First-principles data

oxygen vacancy with incorporated fluorine near the interface between amorphous SiO₂ and the amorphous InGaZnO₄ beneath it, within non-crystalline SiO₂, 0.1 Å from interface no. 2
functional: HSE
remark: one site in one model; a nearby site is lower; a lower state of another sort isn't counted; not checked against measurements
binding energy (positive if bound) relative to interstitial F 3.8 Å into the amorphous SiO₂, Fermi level at the VBM of amorphous InGaZnO₄: 4.15 eV
binding energy (positive if bound) relative to interstitial F 3.8 Å into the amorphous SiO₂, Fermi level at mid-gap of amorphous InGaZnO₄: 4.15 eV